Simulation summary

Compound & Symmetry & Case & Method & Result \\
\hline
SnSiWO6 & R3 & +0.5% strain applied along the [0001] axis & PBE & lattice constant a 5.474 Å; lattice constant c 13.91 Å; density 5.887 g/cm³; mean distance to the nearest neighbour 1.858 Å; shortest distance from O to its first shell of neighbours 1.804 Å; longest distance from O to its first shell of neighbours 1.871 Å \\
FeCoPtNi5 & P4/mmm & - & PBEsol & net moment 1.04 μB per atom \\
YScN2 & C2/m & ordered R-3m structure & PBEsol & volume 12.7 Å³ per atom \\
C14 TiMn2 & - & (0001) plane strained biaxially by +1.2% & PBE & strain normal to the (0001) plane -1.127 % \\